DFT results

Crystal	Space group	Case	Functional	Remark	Result
solid C12H32N4Si (SMILES CC(C)N[Si](NC(C)C)(NC(C)C)NC(C)C)	-	molecular crystal, space group C2, 1 formula unit per primitive cell	PBE0-D4//rev-vdW-DF2	the same calculation in rev-vdW-DF2 missed its lab check on differences between like compounds	static energy of sublimation ΔE_sub, phonons and molecular vibrations excluded 112.7 kJ mol⁻¹; ΔH_subl at T = 298 K 106.9 kJ mol⁻¹; dispersion component (D4) of the static energy of sublimation 115.6 kJ mol⁻¹
titanium aluminide	P4/mmm, #123	(111) superlattice intrinsic stacking fault, fault vector 1/6[11-2], 3% tensile strain normal to the plane, including work against the constant stress	LDA on r²SCAN geometries	the same calculation in r2SCAN missed its lab check	fault energy per unit area 179 mJ/m²
the reaction CH3C(C)O* + O* → CH2C(C)O* + OH* on Mo(321)	-	-	optB88-vdW//rev-vdW-DF2	the same calculation in rev-vdW-DF2 missed its lab check	activation energy relative to the separately adsorbed reactants 1.31 eV
antipolar orthorhombic (Pbca) Hf0.5Zr0.5O2 doped with 12.5 cat.% Ga, charge-compensated by oxygen vacancies on 3.12% of the O sites	-	cell and ions relaxed to zero stress, single Hf14Zr14Ga4O62 SQS cell	PBEsol	not checked against measurements	smallest pseudocubic lattice constant 4.994 angstrom; intermediate pseudocubic lattice constant 5.044 angstrom; largest pseudocubic lattice parameter 5.191 angstrom
MoCl2⁻ + S dissociation channel of electron attachment to an isolated MoSCl2 molecule	-	-	B2GP-PLYP-D3(BJ)//ωB97X-D3(BJ)	not checked against measurements; spin-contaminated	thermochemical threshold at 0 K 2.40 eV
surface Al vacancy on Al-terminated Al2Sc(111) (C15 structure)	-	bulk-truncated surface, most stable termination	r2SCAN	not checked against measurements	attempt frequency (Vineyard) 22 THz; magnitude of the imaginary frequency at the transition state 1.9 THz
Lu5Ge3	P63/mcm, #193	relaxed using the r2SCAN functional	r²SCAN with spin–orbit coupling + Boltzmann transport with a constant relaxation time	the same calculation in r2SCAN missed its lab check on Hall coefficients for a constant mean free path	ordinary Hall effect (OHE) coefficient in a weak a-axis magnetic field at 295 K (negative for electrons) -20.4 ×10⁻¹⁰ m³/C; ordinary Hall resistivity per unit field ρ_H/B at 295 K for weak B along c (negative for electron-like conduction) -26.2 ×10⁻¹⁰ m³/C; 295 K ordinary Hall coeff. (low field, avg. over directions, − for electrons, + for holes) -22.3 ×10⁻¹⁰ m³/C
clean W(110) surface	-	As atom (bonded to 4 W of the surface) of reacted AsH3 (split into As (on W) and 3 × H (on W)), adsorbed at a surface density of 0.88 × 10¹⁴ per cm²	r²SCAN ΔSCF on r²SCAN+rVV10 geometries	not checked against measurements; other products may be lower	ΔE_B(As 3d5/2) relative to As bound to 3 H in AsH3(g), with the adsorbate-free work function φ added to the Fermi-referenced E_B -3.84 eV; initial-state As 3d5/2 binding energy shift (vs. As bound to 3 H in gaseous AsH3, work function of the adsorbate-free surface added) 0.32 eV; relaxation contribution to the As 3d5/2 chemical shift relative to As bonded to 3 H in the free AsH3 molecule, after addition of the adsorbate-free substrate's work function -4.16 eV
rhodium metal	Fm-3m, #225	-	PBEsol on rescaled r²SCAN geometries	not checked against measurements	bulk ballistic G/A along [001] (T = 300 K) 2.39 ×10¹⁵ S/m²
zinc-blende GaAs	F-43m	Nb on Ga's site, neutral, 2 unpaired electrons, 1e20 defects/cm³	HSE06 (partly with r²SCAN force constants) + T-matrix and Boltzmann transport	the same calculation in r2SCAN missed its lab check; leaves out scattering by the defect's spin or reorientation; from a small supercell, whose images affect the defect strongly	average phonon-defect relaxation rate 1/τ at 0.5 THz, force-constant change only 0.028 ns⁻¹; average phonon-defect relaxation rate 1/τ at 1 THz, force-constant change only 0.55 ns⁻¹; average phonon-defect relaxation rate 1/τ at 1.5 THz, force-constant change only 4.3 ns⁻¹; average phonon-defect relaxation rate 1/τ at 2 THz, force-constant change only 39 ns⁻¹; average phonon-defect relaxation rate 1/τ at 3 THz, force-constant change only 26 ns⁻¹; average phonon-defect relaxation rate 1/τ at 4 THz, force-constant change only 2.1 ns⁻¹
gas-phase dissociative electron attachment e⁻ + BCl2(OMe) → BCl(OMe)⁻ + Cl	-	-	r²SCAN-D4//ωB97X-D3(BJ)	not checked against measurements	thermochemical threshold at 0 K 4.33 eV
Cu on free-standing 1L h-BN with an H-passivated single-ring hexavacancy, one H on each of its 6 edge atoms	-	relaxed adsorption geometry	r²SCAN+rVV10	-	Bader charge on the Cu atom 0.06 e; Hirshfeld spin moment of Cu 0.72 Bohr magnetons; total spin magnetic moment 1 Bohr magnetons; shortest Cu-H distance 1.75 angstrom; shortest Cu-B distance 2.15 angstrom